{"compound": "GaNiY", "space_group": "Pnma, no. 62", "method": "HSE06", "calculated VBM–CBM gap [eV]": 0.00}